Calculated properties

With r²SCAN+rVV10, we obtain for LaCu2 (10-11) [P6/mmm]/ScB2 (0001) [P6/mmm] a W_sep of 4.50 J m-2, a shortest interfacial contact distance of 2.07 Å and a Φ(LaCu2) − Φ(ScB2) of -2.49 eV.
With r²SCAN+rVV10, we obtain for Cu (001) on top of PbWO4 (001) (remark: this method failed a lab check: a work of adhesion's change between two substrates) a W_sep of 0.88 J m-2, a work of adhesion (limited to the metal's work of cohesion) of 0.88 J m-2 and a Young's contact angle of 124 °.
Calculations on SrSe (100) [Fm-3m]/HfZrO4 (001) [P2_1] [ferroelectric hafnia (100)] with r²SCAN+rVV10 yield a W_sep of 0.89 J m-2, a shortest interfacial contact distance of 2.43 Å and an interfacial dipole of -1.31 eV.
With r²SCAN+rVV10, we obtain for Ta2C (01-11) [P-3m1]/LaB6 (111) [Pm-3m] a W_sep of 2.35 J m-2, a shortest interfacial contact distance of 1.66 Å and a Φ(Ta2C) − Φ(LaB6) of 0.65 eV.
With r²SCAN+rVV10, we obtain for Rh (001) on top of MoO2 (100) (remark: this method failed its lab check) a W_sep of 2.49 J m-2, a work of adhesion (limited to the metal's work of cohesion) of 2.49 J m-2 and a Young's contact angle of 101 °.
Calculations on NbTe4 (100) [P4/mcc]/CdSe (10-10) [P6_3mc] with r²SCAN+rVV10 (remark: this method failed a lab check: work of separation) yield a W_sep of 0.34 J m-2.
With r²SCAN+rVV10, we obtain for ScAl3N4 (010) [Cm] [wurtzite (11-20)]/RuP2 (010) [Pnnm] a W_sep of 1.83 J m-2, a shortest interfacial contact distance of 1.71 Å and an interfacial dipole of -2.08 eV.
Calculations on Mo (110) on top of ZrN (001) with r²SCAN+rVV10 yield a W_sep of 3.27 J m-2, a work of adhesion (limited to the metal's work of cohesion) of 3.27 J m-2, a Young's contact angle of 92 ° and an interface spacing of 2.30 Å.
Calculations on Zr2InN (0001) [P6_3/mmc]/Zn2SnO4 (010) [Imma] [spinel (110)] with r²SCAN+rVV10 (remark: this method failed a lab check: work of separation) yield a W_sep of 4.99 J m-2.
With r²SCAN+rVV10, we obtain for TaO2 (100) [P4_2/mnm]/MoSe2 (0001) [P6_3/mmc] (remark: this method failed a lab check: work of separation) a W_sep of 0.29 J m-2.
Calculations on CuGaSe2 (110) [I-42d]/BaTiO3 (010) [Amm2] with r²SCAN+rVV10 yield a W_sep of 1.04 J m-2, a shortest interfacial contact distance of 1.89 Å and an interfacial dipole of 1.58 eV.
Calculations on Pd (111) on top of CaTiO3 (001) with r²SCAN+rVV10 (remark: this method failed a lab check: a work of adhesion's change between two substrates) yield a W_sep of 1.21 J m-2, a work of adhesion (limited to the metal's work of cohesion) of 1.21 J m-2 and a Young's contact angle of 111 °.
With r²SCAN+rVV10, we obtain for Ti2O3 (0001) [R-3c]/GaSb (111)A [F-43m] (remark: this method failed a lab check: work of separation) a W_sep of 1.31 J m-2.
Calculations on Ni3Ge (100) [Pm-3m]/Cu2CdGeSe4 (001) [I-42m] with r²SCAN+rVV10 (remark: this method failed a lab check: work of separation) yield a W_sep of 2.86 J m-2.
Calculations on CaTi2O4 (001) [Cmcm]/Cu3PSe4 (110) [Pmn2_1] with r²SCAN+rVV10 (remark: this method failed a lab check: work of separation) yield a W_sep of 1.24 J m-2.
With r²SCAN+rVV10, we obtain for I4/mcm Ni2B(110) on P42/mnm GeO2(100) (remark: this method failed a lab check: work of separation) a W_sep of 1.56 J m-2.
Calculations on HfN (100) [Fm-3m]/MoTe2 (001) [P2_1/m] with r²SCAN+rVV10 yield a W_sep of 1.48 J m-2, a shortest interfacial contact distance of 2.85 Å and a Φ(HfN) − Φ(MoTe2) of -2.60 eV.
With r²SCAN+rVV10, we obtain for ZnS (110) [F-43m]/Nb2O5 (100) [C2/c] a W_sep of 0.45 J m-2, a shortest interfacial contact distance of 1.99 Å and an interfacial dipole of 0.21 eV.
With r²SCAN+rVV10, we obtain for Be (0001) on top of LiYF4 (112) (remark: this method failed a lab check: a work of adhesion's change between two substrates) a W_sep of 0.34 J m-2, a work of adhesion (limited to the metal's work of cohesion) of 0.34 J m-2 and a Young's contact angle of 146 °.
Calculations on GaAs (110) [F-43m]/BiGaO3 (001) [Pcca] with r²SCAN+rVV10 yield a W_sep of 1.03 J m-2, a shortest interfacial contact distance of 1.92 Å and an interfacial dipole of 0.23 eV.
Calculations on ZrRu (110) [Pm-3m]/BaGeO3 (001) [P2_12_12_1] with r²SCAN+rVV10 (remark: this method failed a lab check: work of separation) yield a W_sep of 1.44 J m-2.
Calculations on Na (110) on top of baddeleyite-type ZrO2 (111) with r²SCAN+rVV10 (remark: this method failed a lab check: a work of adhesion's change between two substrates) yield a W_sep of 0.64 J m-2, a work of adhesion (limited to the metal's work of cohesion) of 0.53 J m-2 and a Young's contact angle of 0 °.
With r²SCAN+rVV10, we obtain for ScAl3 (100) [Pm-3m]/Mg2Sn (111) [Fm-3m] (remark: this method failed a lab check: work of separation) a W_sep of 1.30 J m-2.
With r²SCAN+rVV10, we obtain for Pnma BaCO3(101) on P21/m ZrSe3(001) a W_sep of 0.25 J m-2, a shortest interfacial contact distance of 3.30 Å and an interfacial dipole of -0.08 eV.
With r²SCAN+rVV10, we obtain for TiAl (101) [P4/mmm]/CaO (100) [Fm-3m] (remark: this method failed a lab check: work of separation) a W_sep of 1.05 J m-2.
Calculations on Sb2Se3 (100) [Pnma]/SnSe (010) [Cmcm] with r²SCAN+rVV10 yield a W_sep of 0.30 J m-2, a shortest interfacial contact distance of 3.18 Å and an interfacial dipole of 0.01 eV.
Calculations on Pd(001) on Sc2Si2O7(110) (thortveitite structure) with r²SCAN+rVV10 (remark: this method failed a lab check: a work of adhesion's change between two substrates) yield a W_sep of 1.04 J m-2, a work of adhesion (limited to the metal's work of cohesion) of 1.04 J m-2 and a Young's contact angle of 120 °.
Calculations on BaTiO3 (100) [P4mm]/SnTe (100) [Fm-3m] with r²SCAN+rVV10 yield a W_sep of 0.57 J m-2, a shortest interfacial contact distance of 2.21 Å and an interfacial dipole of -0.28 eV.
With r²SCAN+rVV10, we obtain for MoO2 (100) [P4_2/mnm]/TeO3 (01-12) [R-3c] (remark: this method failed a lab check: work of separation) a W_sep of 2.44 J m-2.
Calculations on P4/mmm MnIr(110) on Pnma NiGe(101) with r²SCAN+rVV10 yield a W_sep of 4.06 J m-2, a shortest interfacial contact distance of 2.43 Å and a Φ(MnIr) − Φ(NiGe) of -0.12 eV.
Calculations on ZrN (100) [Fm-3m]/Mg (0001) [P6_3/mmc] with r²SCAN+rVV10 yield a W_sep of 1.29 J m-2, a shortest interfacial contact distance of 2.36 Å and a Φ(ZrN) − Φ(Mg) of -1.78 eV.
Calculations on C (0001) [P6_3/mmc]/HfSiO4 (100) [I4_1/amd] with r²SCAN+rVV10 (remark: this method failed a lab check: work of separation) yield a W_sep of 0.33 J m-2.